| Formula | Space group | Functional | Result |
|---|---|---|---|
| Sr₂Cu₃AuSn₄ | P1 | r²SCAN | mean bond length at the Au site for 6-fold coordination 2.744 Å |
| Ni₂CuAuTe₈ | C2/m | r²SCAN | mean bond length at the Au site for 6-fold coordination 2.824 Å; mean bond length at the Cu site for 6-fold coordination 2.755 Å |